Simulation summary

formula, space group, case, functional, result
1T-titanium diselenide, -, -, DFT-PBE, density of states within about 0.2 eV of the Fermi level 0.308 states/eV per atom; mean Fermi velocity 4.227 10⁵ m/s
I1 Mo1 P1, "P6_3mc, hexagonal", -, PBE+D3(BJ), density of states within about 0.2 eV of the Fermi level 0.255 states/eV per atom
NiSi2, -, "(111) film, about 12 Å thick, with V for the outermost Si", WC, density of states within about 0.2 eV of the Fermi level 0.597 states/eV per atom; spin polarisation near the Fermi level 76.13 %; largest spin moment on one atom 1.223 μB
Au2 Cu1, "P-3m1, trigonal", -, LDA (VWN), density of states within about 0.2 eV of the Fermi level 0.281 states/eV per atom; mean Fermi velocity 11.49 10⁵ m/s
TiAl2, Cmmm, "(100) surface, 9.8 Å film", DFT-PBEsol, density of states within about 0.2 eV of the Fermi level 0.667 states/eV per atom
TiGa3, -, "(100) film, about 8 Å thick, with Si for the outermost Ga", DFT-PBE, density of states within about 0.2 eV of the Fermi level 0.457 states/eV per atom
α-iron(111) surface, -, 7.2 Å film, DFT (LDA), density of states within about 0.2 eV of the Fermi level 1.389 states/eV per atom; spin polarisation near the Fermi level 15.20 %; largest spin moment on one atom 2.589 μB
Al2 Ni1 Ta1, "I-4m2, tetragonal", -, DFT (LDA), density of states within about 0.2 eV of the Fermi level 0.751 states/eV per atom; mean Fermi velocity 3.194 10⁵ m/s; shear modulus (Hill average) 53.07 GPa; Young's modulus (Hill average) 144.3 GPa; elastic constant C11 212.7 GPa; elastic constant C12 181.7 GPa